compound	symmetry	method	colour parameter L*	redness (a*)	b* value	chroma in the CIE L*a*b* colour space
YCo$_{3}$Ge$_{2}$	P6/mmm	DFT-r2SCAN	73	2	1	2
AlB2-type yttrium diboride	P6/mmm	DFT-r2SCAN	65	0.00	6	6
Sc$_{2}$RuIrGa$_{4}$	Amm2	DFT-r2SCAN	77	0.00	4	4
Ca2Ag6Al3	R-3c	DFT-r2SCAN	85	-2	11	11
Hf$_{3}$Zr$_{3}$GeSb$_{2}$	P$\bar{6}$2m	DFT-r2SCAN	82	-7	19	20
YSc$_{2}$Mg$_{8}$	C2/m	DFT-r2SCAN	85	-1	3	3
CrSeS	R3m	r²SCAN+rVV10	64	-5	-10	11
La$_{2}$ScAg$_{3}$	P4/mmm	DFT-r2SCAN	75	3	-1	3
Y$_{2}$Sc	R3m	DFT-r2SCAN	79	0.00	2	2
Pd2PtZn5	I4/mmm	DFT-r2SCAN	86	-1	19	19
Mg$_{3}$Ir$_{4}$Sn	Pmmm	DFT-r2SCAN	78	-2	3	4
Y$_{2}$CuZn$_{2}$	Immm	DFT-r2SCAN	83	-3	12	12
Sc3Ni8Cu	R3m	DFT-r2SCAN	82	2	5	6
Ca$_{2}$MgGa$_{7}$	P$\bar{4}$m2	DFT-r2SCAN	83	-2	1	2
PdAuZn6	P4/mmm	DFT-r2SCAN	88	2	3	3
Y$_{2}$AgZn$_{5}$	Cmcm	DFT-r2SCAN	82	3	11	11
Ca$_{2}$Sn$_{2}$Bi	P4/mbm	r²SCAN+rVV10	80	-1	5	5
CaNiGe$_{2}$	Immm	DFT-r2SCAN	74	3	5	5
Ba$_{2}$CaMg$_{3}$Sn$_{4}$	P$\bar{4}$m2	DFT-r2SCAN	74	-2	-3	4
ZrCuAu$_{2}$	Pmmn	DFT-r2SCAN	78	0.00	7	7
Y4AsPS2	P2/m	DFT-r2SCAN	45	-10	-18	21
SrPdGaSn	R3m	DFT-r2SCAN	75	-2	13	13
La$_{2}$RuIrIn$_{4}$	Amm2	DFT-r2SCAN	76	0.00	1	1
strontium monogermanide (SrGe)	Pnma	DFT-r2SCAN	73	-5	5	7